With r2SCAN meta-GGA, we obtain for Znᵢ in tetragonal dititanium nitride (P4₂/mnm) a local magnetic moment on Zn of 0 Bohr magnetons, a defect relaxation volume of 11.6 Å3, a nearest Zn–Ti separation of 2.29 Å and a nearest Zn–N separation of 2.65 Å.